FeB-type lanthanum monosilicide (space group Pnma); r²SCAN+rVV10; E_f -0.82 eV per atom; vs experimental value: formation enthalpy -130 kJ/mol (298 K)